First-principles data

GaIn₃Te₂SeS (#8) by MS0 (remark: doubtful: it includes the strain energy of another functional's geometry) => energy relative to the composition-weighted average of In₃GaTe₂Se₂ and In₃GaTe₂S₂ in their Cm forms -3.017 meV atom⁻¹